Simulation summary

[r²SCAN+rVV10] Cl2 on the clean Ti-terminated TiN(111) surface, coverage 1.08 per nm², reacted: split into 2 × Cl (on Ti), 1 Cl-Cl bond opened (remark: the slab's magnetism is unchecked; the slab's magnetism is probably much exaggerated): adsorption energy contribution from nonlocal vdW correlation = -0.29 eV